Computed values

We ran LAK on InGaAsBi (P-4m2) (on the lattice of InGaAsSb) and found that its computed electronic band gap is 0.00 eV.

When TaMn4Ru (F-43m, No. 216) (+2% biaxial strain in the (111) plane) is calculated with r²SCAN, the computed electronic band gap is 0.00 eV.

When CsKLi2ZrTe4 (P2, No. 3) (on the lattice of CsKLi2ZrSe4) is calculated with HSE, the computed electronic band gap is 2.01 eV.

We ran HSE on Na2CsNbO4 (I-42m, No. 121) (-3% biaxial strain in the (001) plane, other dimensions held) and found that its computed electronic band gap is 5.56 eV.